1. clean copper (111) surface, reaction [C5H7O2]* + Hf(MeCp)2Me(OMe) → Me* + [C5H7O2]Hf(MeCp)2(OMe)* (Hf(MeCp)2Me(OMe) = methoxo(methyl)bis(methylcyclopentadienyl)hafnium) at a full inhibitor layer of acetylacetone (enol) (bound by Hacac → C5H7O2* + ½ H2; 2.7 per nm²), in-plane cell area 1.48 nm²: rev-vdW-DF2//r2SCAN+rVV10 (remark: not checked against measurements; a product has no bond to the surface, and might desorb) reaction energy from the separated reactants to the adsorbed products -1.40 eV
2. decomposition of the BO adsorbate to B and O adatoms on silicon-terminated NiSi2(111): RPBE//rev-vdW-DF2 (remark: not checked against measurements) reaction energy with each species adsorbed separately 1.62 eV